Computed values

At the DFT (PBEsol) level, monoclinic Ga2AlP3 (space group Cm) shows a mean atomic volume of 20.2 A^3/atom.